r2SCAN+rVV10 run on a free-standing (010) film of 6 cation layers cut from polar orthorhombic (Pca21) HfO2, polar axis c, 2×1 cell, bare (remark: not checked against measurements) finished: effective coordination number in cation layer 1 (counted from the face with the higher vacuum level) = 5.1, effective coordination number in cation layer 2 (counted from the face with the higher vacuum level) = 6.5, effective coordination number in cation layer 3 (counted from the face with the higher vacuum level) = 6.8, effective coordination number in cation layer 4 (counted from the face with the higher vacuum level) = 6.8, effective coordination number in cation layer 5 (counted from the face with the higher vacuum level) = 6.5, effective coordination number in cation layer 6 (counted from the face with the higher vacuum level) = 5.1
r2SCAN+rVV10 run on polar o-phase (Pca21) ZrO2 (001) film with 6 layers of metal ions and vacuum on both sides, polar axis c, with 2 × (OH⁻ added on the positive face and H⁺ added on the negative face) per 27 Å² cell, faces named by its polarization as cut (remark: not checked against measurements; the film left that phase as it relaxed, and what it became depends on the search) finished: effective coordination number in cation layer 1 (counted from the polarization's positive face) = 6.2, effective coordination number in cation layer 2 (counted from the polarization's positive face) = 6.6, effective coordination number in cation layer 3 (counted from the polarization's positive face) = 6.7, effective coordination number in cation layer 4 (counted from the polarization's positive face) = 6.7, effective coordination number in cation layer 5 (counted from the polarization's positive face) = 6.6, effective coordination number in cation layer 6 (counted from the polarization's positive face) = 6.1